Calculated properties

Compound  Space group  Case  Method  Remark  Result
La9Pd5Pt  P1  -  PBEsol  -  electronic density of states near the Fermi level (within about 0.4 eV) 1.027 states/eV per atom; formation energy referenced to the R-3 phases of La3Pt2 and La3Pd2 -1.200 meV per atom
Zn3Al5  P2/m  substitutional Mg impurity at the Zn site (MgZn) (next to 8 Al and 4 Zn), substituted fraction x = 1/12  PBEsol  doubtful: the k-mesh, or the interpolation on it, may be too coarse  electronic density of states near the Fermi level (within about 0.4 eV) 0.328 states/eV per atom
HfZr2Ti2N5  Cm  -  PBEsol  -  electronic density of states near the Fermi level (within about 0.4 eV) 0.373 states/eV per atom
Hf2Mo2CN  Cmmm  substitutional S impurity at the N site (SN), substituted fraction x = 1/4  PBEsol  -  electronic density of states near the Fermi level (within about 0.4 eV) 0.621 states/eV per atom
rock-salt YSe  Fm-3m  S substituting for Se, 1 in 16  r2SCAN  -  electronic density of states near the Fermi level (within about 0.4 eV) 0.492 states/eV per atom
TiTaSi4  F222  substitutional Mo impurity at the Ti site (MoTi), substituted fraction x = 1/6  revPBE  -  electronic density of states near the Fermi level (within about 0.4 eV) 0.323 states/eV per atom
Ta3Mn3Sb2  Pmm2  -  vdW-DF  -  electronic density of states near the Fermi level (within about 0.4 eV) 0.765 states/eV per atom; spin polarization near the Fermi level 14.67 %; largest atomic spin magnetic moment 2.396 μ_B
HfZr2AlC4  Pmmm  -  PBEsol  -  electronic density of states near the Fermi level (within about 0.4 eV) 0.372 states/eV per atom; Voigt–Reuss–Hill shear modulus 127.0 GPa; isotropic Young's modulus in the Voigt–Reuss–Hill (VRH) scheme 319.3 GPa; ν_VRH 0.257
ZnSiCS  R3m  substitutional P impurity at the C site (PC), substituted fraction x = 1/7  PBE  -  electronic density of states near the Fermi level (within about 0.4 eV) 0.229 states/eV per atom
SrCaCu2O4  I4/mmm  substitutional Au impurity at the Cu site (AuCu), dopant: Au, 25%  WC  -  electronic density of states near the Fermi level (within about 0.4 eV) 0.176 states/eV per atom
TiTaNbC3  P3m1  neutral Ta on the Nb site (TaNb), 24-site supercell  PBE  -  electronic density of states near the Fermi level (within about 0.4 eV) 0.327 states/eV per atom
ZrTa2WC4  Cmmm  Nb substituting for W, 1 in 4  PBE  -  electronic density of states near the Fermi level (within about 0.4 eV) 0.320 states/eV per atom
BaSrNb2O6  P4/mmm  neutral Ba-on-Nb antisite, 30-atom cell  PBE  -  electronic density of states near the Fermi level (within about 0.4 eV) 0.199 states/eV per atom
TaNb5As6  P-6m2  neutral Nb vacancy (VNb) (site 2 of 3), 36-site supercell  PBEsol  -  electronic density of states near the Fermi level (within about 0.4 eV) 0.544 states/eV per atom
ordered Hf0.5Ti0.5Si  R-3m  substitutional Nb impurity at the Ti site (NbTi), substituted fraction x = 1/8  r2SCAN  -  electronic density of states near the Fermi level (within about 0.4 eV) 0.266 states/eV per atom
HfTa2C3  I4/mmm  substitutional Zr impurity at the Hf site (ZrHf), dopant: Zr, 11.1%  PBEsol  -  electronic density of states near the Fermi level (within about 0.4 eV) 0.297 states/eV per atom